First-principles data

Compound, Space group, Case, Theory, Remark, Result
Br6 Ga2 Pa1, #148, -, r2SCAN+rVV10, -, electric field gradient V_zz at Ga 0.51 ×10²¹ V/m²; asymmetry parameter η of the Ga EFG tensor 0.00; absolute value of the nuclear quadrupole coupling constant of gallium 2.11 MHz; highest Ga NQR frequency 1.06 MHz; electric field gradient V_zz at Br -4.13 ×10²¹ V/m²; asymmetry parameter η of the Br EFG tensor 0.84
Cu2 Ni1 S8 Sn3, #166, Sn-119 Moessbauer spectrometry, DFT (r2SCAN), -, Sn isomer shift relative to CaSnO3 or SnO2 1.31 mm/s; quadrupole splitting ΔE_Q of Sn -0.40 mm/s; electric field gradient V_zz at Sn 4.63 ×10²¹ V/m²
F6 K1 Os1 Tl1, #5, -, DFT (r2SCAN), -, Curie point T_c 0.29 K; mean-field transition temperature T_MF 0.49 K; Weiss temperature θ_W 0.49 K; spin-wave bandwidth 0.41 meV
As1 Ir1 La1 O1, #129, -, DFT (r2SCAN), -, N(E_F) 0.28 per eV per atom
Ag3 Ba2 Ga1 In4, #115, -, DFT (r2SCAN), -, "plasma energy ħω_p 4.45 eV; root mean square (RMS) electron velocity on the Fermi surface 6.40 ×10⁵ m/s; ρ_0λ product 16.5 ×10⁻¹⁶ Ω m²; ω_p,min 3.12 eV; maximum plasma frequency 4.98 eV; figure of merit ρλ along the optimal transport axis 13.0 ×10⁻¹⁶ Ω m²"
Au3 Ca2 Y1, #65, -, DFT (r2SCAN), -, absorption cross section per unit volume of a small sphere in water from 400 to 700 nm 37 μm²/μm³; absorption cross section per unit volume of a small sphere in water from 700 to 1350 nm 4.6 μm²/μm³
Ba1 Bi2 Na2 Rb2, #166, -, r2SCAN+rVV10, -, average net Bader charge per Rb atom 0.67 e; average net Bader charge per Na atom 0.76 e; average net Bader charge per Ba atom 1.20 e; average net Bader charge per Bi atom -2.04 e
Sm(NO3)3·6H2O, #2, -, r2SCAN+rVV10, -, average net Bader charge per N atom 0.89 e; average net Bader charge per H atom 0.64 e; average net Bader charge per Sm atom 2.34 e; average net Bader charge per O atom -0.85 e
F3 O2 Ti2, #9, -, hybrid DFT (HSE06), -, computed smallest direct gap 1.59 eV
Hg1 Pd1 Se2, #12, -, r2SCAN+rVV10, -, in-plane electron effective mass 0.24 mₑ; electron DOS effective mass 1.1 mₑ; 300 K effective density of conduction-band states N_C 2.7e+19 per cm³; energy separation to the next conduction band 1.58 eV; hole effective mass m_p* 0.66 mₑ; intralayer hole effective mass 0.76 mₑ
Fe1 Mo1 Ti2, #123, -, DFT (r2SCAN), -, ρλ along the worst axis 28.7 ×10⁻¹⁶ Ω m²
Cu5 P1 Zn1, #123, -, DFT (r2SCAN), "metallic, and in good metals electrons carry most of the heat", electronic thermal conductivity from the Wiedemann–Franz law at 300 K 72 W m⁻¹ K⁻¹; K/G 2.87; speed of sound (longitudinal) 5.10 km/s; shear wave velocity 2.49 km/s; Debye sound velocity v_D 2.79 km/s; Debye temp. 358 K; κ_min 1.0 W m⁻¹ K⁻¹